Within rev-vdW-DF2 on r2SCAN+rVV10 geometries, Pt adatom on free-standing 1L 1H-MoS₂ with a MoS6 nanopore (one Mo and all six S bonded to it absent) (remark: the same calculation in r2SCAN+rVV10 missed its lab check; the empty opening is metastable) is found to have a −ΔE_ads at the most stable site, relative to the free atom of 8.06 eV and a ΔE at the most stable site, relative to an adatom on the defect-free sheet of -4.98 eV.

Within optB88-vdW//rev-vdW-DF2, RuCl₄ (g) + 2 SiH₄ (g) = Ru (s) + 2 SiCl₂ (g) + 4 H₂ (g) (remark: this method missed its lab check, putting depositions too far uphill) is found to have a ΔEel for the reaction of -2.14 eV, a Gibbs reaction energy at 200 °C, all gases at 1 bar each of -4.10 eV, a Gibbs reaction energy at 300 °C, all gases at 1 bar each of -4.47 eV and a Gibbs reaction energy at 400 °C, all gases at 1 bar each of -4.85 eV.

the aqueous cleavage of the Ta-O bond of TaO(OH)2-OTaO(OH)2 (a cluster model of Ta2O5) by OH⁻ (3 further explicit waters, etchant at 1 mol/L, hydrolysis) was studied in ωB97M-V/SMD//B3LYP-D4 (remark: this method missed its lab check; includes the metal's uptake of water; the metal may hold too few waters; forms with a further bridge, which can be much lower, were left out), where its electronic energy of the entrance-channel complex relative to the separated-reactant asymptote equals -202.5 kJ mol⁻¹, its ΔE_elec(TS, Ta–O cleavage) vs. separated reactants equals -131.0 kJ mol⁻¹ and its ΔEel(separated reactants → product complex) equals -157.6 kJ mol⁻¹.

Si substituting for Ga near the a-Al₂O₃/a-InGaZnO₄ interface (z = 2.1 Å into amorphous InGaZnO₄, with z = 0 at interface 1) was studied in r2SCAN (remark: one site in one model; shallow levels aren't counted), where its q for E_VBM ≤ EF ≤ E_CBM in a-InGaZnO₄ equals 1 e.